Calculated properties

Q: What does DFT-r2SCAN give for the (110) face of SrAuAg (Pnma, orthorhombic) (film 6.0 angstroms in thickness)?
A: The work function is 3.42 eV.

Task: estimate the DFT-PBEsol result for the (100) surface of Y4BiTe3 (I4/mmm) (12.2 Å film).
Answer: work function 3.39 eV

Q: What does r2SCAN+D3(BJ)-ATM give for Te-site Sb (site 1 of 2) in Cu2ZnSiSTe3 (Cm, monoclinic) (1/12 substitution)?
A: The computed widest gap near the Fermi level is 0.535 eV and the computed gap between filled and empty levels is 0.000 eV.

Task: estimate the rVV10 result for a neutral Se vacancy defect (site 7 of 7) in Hf3Ta2S3Se7 (P3m1, trigonal) (supercell of 45 atoms).
Answer: density of states within about 0.4 eV of the Fermi level 0.460 states/eV per atom

Q: What does DFT-PBEsol give for ordered Au2Sn0.5Si0.5Sb (Imma, orthorhombic)?
A: The bulk modulus is 100 GPa.

Q: What does DFT (LDA) give for MgNbPd6 (P4/mmm, tetragonal)?
A: The density of states within about 0.4 eV of the Fermi level is 0.558 states/eV per atom.

Task: estimate the r2SCAN+rVV10 result for Mg3Y3RhPd2 (P31m, trigonal).
Answer: density of states within about 0.4 eV of the Fermi level 0.672 states/eV per atom

Q: What does HSE12 give for a nanosheet of ordered Hf0.75Ti0.25Te2?
A: The computed widest gap near the Fermi level is 0.222 eV and the computed gap between filled and empty levels is 0.222 eV.